DFT results

ordered Sn0.3125Ge0.3125Si0.375 (P1, no. 1), neutral vacant Ge site (Va(Ge)) (site 2 of 5), supercell of 32 atoms by PBEsol+D3(BJ) → computed E_LUMO − E_HOMO 0.000 eV
BaPtO3 (C2/m, no. 12) by HSE06 (remark: doubtful: it includes the strain energy of another functional's geometry) → E_form -1.60 eV per atom
YZr2Zn9 (C2/m, no. 12), Na replacing Zr (Na(Zr)), 1 in every 6 substituted by r²SCAN → energy of substitution 1.28 eV
V2Mo13 (P-1, no. 2) by r²SCAN+SOC → density of states within about 0.4 eV of the Fermi energy 0.527 states/eV per atom
Nb6Mo5Mn (Immm), (001) surface, 13.4 Å film by WC → computed VBM–CBM gap 0.00 eV
CaSb (R3m, no. 160) by PBEsol → V/N 31.8 Å3/atom
Sc3IrO (R-3c) by HSE06 (remark: doubtful: it includes the strain energy of another functional's geometry) → E_form -1.78 eV per atom
HfZr3NbN5 (R3m, no. 160), neutral vacant Zr site (Va(Zr)) (site 3 of 3), 30-site supercell, all Δμ = 0 relative to the elemental phases by PBEsol → formation enthalpy 3.23 eV